Simulation summary

Formula & Case & Method & Remark & Result \\
\hline
HfSiO4 on Si(001) & O vacancy (charge 0; 0.4 Å into the amorphous HfSiO4 from the interface; nearest its centre are Si at 1.3 Å, Hf at 1.6 Å and O at 2.1 Å) in a stack & PBEsol on HSE06 geometries & atoms' shifts narrowly missed their lab check; one small model of the interface & initial-state contribution to the defect-induced Si 2p binding-energy shift of an atom 3.0 Å from the defect's center 0.07 eV; initial-state contribution to the defect-induced Si 2p binding-energy shift of an atom 3.1 Å from the defect's center 0.05 eV; initial-state contribution to the defect-induced O 1s binding-energy shift of an atom 3.3 Å from the defect's center 0.14 eV; initial-state contribution to the defect-induced Si 2p binding-energy shift of an atom 3.4 Å from the defect's center -0.28 eV; defect-induced O 1s core-level binding energy shift (initial-state approximation, mean of 2 atoms at 3.9 Å from the defect centre, lower-valued of 2 groups there) 0.00 eV; defect-induced initial-state O 1s binding-energy shift for one atom 3.9 Å from the defect center (higher-valued of 2 site types at that distance) 0.04 eV \\
SiO$_{2}$-covered Si$_{3}$N$_{4}$ & O vacancy (charge -1; spin moment 1 μB; 0.4 Å into the amorphous SiO2 from the interface; nearest its centre are Si at 1.4 Å, Si at 1.5 Å and O at 2.2 Å) in a stack & PBEsol on HSE06 geometries & atoms' shifts narrowly missed their lab check; one small model of the interface; the carrier is trapped on other atoms nearby & initial-state Si 2p core-electron binding energy shift (ΔCEBE) induced by the defect on one atom lying 3.7 Å from its centre, the 3rd of 3 classes at that radius from highest to lowest value -0.63 eV; initial-state Si 2p BE shift due to the defect for the atom with the 2nd highest of 3 distinct values 3.7 Å from its center -0.53 eV; defect-induced Si 2p XPS binding energy shift in the initial-state approximation for the one atom of the highest-valued of 3 types located 3.7 Å from the center of the defect -0.44 eV; initial-state contribution to the defect-induced Si 2p binding-energy shift of an atom 3.8 Å from the defect's center -0.36 eV; initial-state contribution to the defect-induced O 1s binding-energy shift of an atom 3.8 Å from the defect's center -0.35 eV \\
Si4O5N2 on Si(001) & Si dangling bond (backed by two N and one O) with added O (charge -1; 2.7 Å into the amorphous Si4O5N2 from the interface; nearest its centre are O at 0.8 Å, Si at 0.8 Å and N at 2.1 Å) in a stack & PBEsol on HSE06 geometries & atoms' shifts narrowly missed their lab check; one small model of the interface & initial-state contribution to the defect-induced Si 2p binding-energy shift of an atom 0.8 Å from the defect's center -0.51 eV; defect-induced N 1s core-level binding energy shift (initial-state approximation, single atom at 2.1 Å from the defect centre, lower-valued of 2 groups there) -0.66 eV; defect-induced initial-state N 1s binding-energy shift for one atom 2.1 Å from the defect center (higher-valued of 2 site types at that distance) -0.42 eV; initial-state contribution to the defect-induced O 1s binding-energy shift of an atom 2.1 Å from the defect's center -0.26 eV; initial-state contribution to the defect-induced Si 2p binding-energy shift of an atom 2.3 Å from the defect's center -0.73 eV; initial-state contribution to the defect-induced O 1s binding-energy shift of an atom 2.6 Å from the defect's center -1.08 eV \\
4H-SiC(11$\bar{2}$0) with an overlayer of SiO$_{2}$ & C vacancy (charge -2; 6.9 Å into the 4H-SiC from the interface; nearest its centre are Si at 1.2 Å, Si at 1.8 Å and Si at 1.9 Å) in a stack & PBEsol on HSE06 geometries & atoms' shifts narrowly missed their lab check; one small model of the interface & initial-state contribution to the defect-induced Si 2p binding-energy shift of an atom 1.2 Å from the defect's center -0.89 eV; initial-state contribution to the defect-induced Si 2p binding-energy shift of an atom 1.8 Å from the defect's center -1.18 eV; defect-induced ΔE$_{B}$(Si 2p) (initial state, averaged over 2 atoms 1.9 Å from the defect center) -1.28 eV; initial-state C 1s core-electron binding energy shift (ΔCEBE) induced by the defect on one atom lying 3.0 Å from its centre, the 3rd of 3 classes at that radius from highest to lowest value -1.14 eV; initial-state C 1s binding-energy shift caused by the defect, mean over 2 atoms 3.0 Å from the defect's centre, the 2nd highest in value of 3 sorts there -0.99 eV; initial-state C 1s binding-energy shift caused by the defect (mean over 3 atoms 3.0 Å from the defect's centre, the highest in value of 3 sorts there) -0.50 eV \\